DFT results

ωB97M-V//ωB97X-D3(BJ) run on an intermediate of the gas-phase ligand exchange ScCp2Cl + AlCl3 → ScCpCl2 + AlCpCl2, singlet, with both the old and the new bonds (remark: not checked against measurements) finished: H(298 K) − ΣH(free reactants, 298 K) = -77.5 kJ/mol
PW6B95-D3(BJ)//ωB97X-D3(BJ) run on reactant-side complex (gas-phase protolysis, NiClI + HI → NiI2 + HCl), S = 1 (remark: not checked against measurements) finished: H(298 K) − ΣH(free reactants, 298 K) = -41.1 kJ/mol
PBE0-D3(BJ)//ωB97X-D3(BJ) run on pre-reactive complex in the gas-phase reaction of ScBr3 with (CH3)2NNH2 forming Sc(CH3N(CH3)NH)Br2 and HBr, spin multiplicity 1 (remark: not checked against measurements) finished: H(298 K) − ΣH(free reactants, 298 K) = -184.5 kJ/mol
PW6B95-D3(BJ)//ωB97X-D3(BJ) run on post-reaction complex of the ligand exchange W(CH3)6 + AlCl3 → W(CH3)5Cl + Al(CH3)Cl2 in the gas phase, spin multiplicity 1 (remark: not checked against measurements) finished: H(298 K) − ΣH(free reactants, 298 K) = -120.9 kJ/mol